Task: estimate the M06-SX result for Cu2MnSiSe4 in #121.
Answer: largest local magnetic moment (spin contribution) 4.549 μB